1. bare rutile-type SnO2(110), band of the symmetric Hf-O stretch of O bonded to Hf and two Sn (mixed with the skeletal bend at Sn bonded to six O; one mode per cell) at the reacting site after the step HfCl4 → HfCl3* + Cl*, computational cell 1.3 nm² in area: rev-vdW-DF2 (remark: not checked against measurements; the product may have lower forms) out-of-plane IR intensity per cell 58 km/mol
2. α-cristobalite SiO2(101) surface with 4.9 single silanol groups per nm², band of the Si-O stretch of OH bonded to Si (one mode per cell) at the reacting site after the step O-SiMe3* + GaMe3 → O-GaMe2* + SiMe4 (earlier: SiMe3(NMe2) binds at O-H and loses NMe2 as HNMe2), computational cell 1.6 nm² in area: r²SCAN+rVV10 (remark: not checked against measurements; the product may have lower forms) out-of-plane IR intensity per cell 76 km/mol
3. β-Si3N4(10-10) with 4.5 NH2 and 4.5 NH per nm², band of the rock of CH3 bonded to N (the 2nd highest in wavenumber of 3 such; 3 modes per cell) at the reacting site after the step N-H* + Hf(NMe2)4 → N-Hf(NMe2)3* + HNMe2, 1.3 nm² cell: PBEsol (remark: not checked against measurements; the product may have lower forms) out-of-plane IR intensity per cell 5.9 km/mol
4. H-saturated Si(100)-2×1 (two H per dimer, one on each Si), band of the antisymmetric C-H stretch of CH3 bonded to O (6 modes per cell) at the reacting site after the step Si-H* + Hf(OMe)4 → Si-Hf(OMe)3* + MeOH, computational cell 1.2 nm² in area: PBEsol (remark: not checked against measurements; the product may have lower forms; rough, from few k-points) total in-plane IR intensity per cell (both components added) 110 km/mol